First-principles data

zinc-blende GaAs in F-43m, N on As's site next to a vacancy of Ga, charge -1, spin 1, about Cs symmetry, nucleus: As with 3 Ga at 2.44 to 2.47 Å, 3.61 Å from the atom with the most spin; DFT-HSE06; ⁷⁵As nuclear quadrupole coupling constant: 54.6 MHz; quadrupolar asymmetry parameter ηQ: 0.35; spin density integrated over the atom's Voronoi cell: 0.290 electrons; PAW-sphere s spin population of the atom: 0.026 electrons; Np↑ − Np↓ in the atom's PAW sphere: 0.143 electrons; integrated d spin density inside the atomic PAW sphere: 0.001 electrons